First-principles data

Formula  Case  Method  Remark  Result
monoclinic HfO$_2$  complex formed by interstitial H and a substitutional Nb impurity at the Hf site, charge 0, atom: Nb with 1 H at 1.70 Å and 7 O at 1.96 to 2.29 Å, part of the defect  PBEsol ΔSCF on r2SCAN geometries  such values missed their lab check, which had only other elements  ΔE$_B$(Nb 3d) relative to Nb_Hf (q = +1) -1.22 eV
an extra C atom in amorphous Ta4N5  in one cell, at the most stable site, with nearby atoms Ta 2.11, Ta 2.19, Ta 2.19, Ta 2.27, Ta 2.27 Å away, without zero-point energy  r2SCAN  not checked against measurements; a most stable site has a host atom moved to another place, and a lower one may have been missed; a learned potential made the glass  heat of solution per atom at the most favorable site, relative to diamond -0.58 eV
amorphous oxide of In and Zn in the atomic ratio 2:1  O atom (bonded to 3 In; 3.25 Å from the defect) at interstitial H (charge -1; as a hydroxyl; nearest metals Zn at 2.5 Å, Zn at 2.6 Å, In at 2.7 Å, In at 2.8 Å and In at 2.9 Å)  HSE06 on r2SCAN geometries  such values missed their lab check; a learned potential made the glass; metals trap two of the electrons, and in HSE06 such forms are almost never as stable as charge +1; includes a lasting rearrangement of the glass  ¹⁷O QCC (C_Q) 3.85 MHz
non-crystalline In–Ga–Zn oxide with [In]:[Ga]:[Zn] = 2:3:1  Ga atom (bonded to 4 O; to 5 O without the defect; 3.78 Å from the defect) at interstitial H (charge -1; as a hydroxyl; nearest metals Ga at 2.3 Å, Zn at 2.5 Å, In at 2.6 Å, Ga at 3.1 Å and In at 3.1 Å)  HSE06 on r2SCAN geometries  such values missed their lab check; a learned potential made the glass; metals trap two of the electrons, and in HSE06 such forms are almost never as stable as charge +1; includes a lasting rearrangement of the glass  ⁷¹Ga NMR quadrupolar coupling parameter C_Q 20.2 MHz